DFT results

When MnCo7 (P4/mmm) is calculated with PET-OMat-S (machine-learned potential), the compression modulus is 118 GPa.
We ran GFN1-xTB (tight binding) on Ga2Al2P3Sb (Pm) and found that its compression modulus is 69 GPa.
We ran PET-OMat-S (machine-learned potential) on TiWO5 (Pmn21) and found that its compression modulus is 158 GPa.
When Zn2SeTe (P3m1, #156) is calculated with RPBE, the compression modulus is 43 GPa.
When barium aluminum tantalate (P4/mmm, #123) is calculated with DFT-PBE, the compression modulus is 156 GPa.
When Cd2TiO4 (Pbam) is calculated with DFT-PBE, the compression modulus is 139 GPa.
When Fe4CoPd2Ni (R3m, #160) is calculated with EAM (force field), the compression modulus is 170 GPa.
We ran MACE-MPA-0 (machine-learned potential) on Ta3NiSi4 (Pm, #6) and found that its compression modulus is 201 GPa.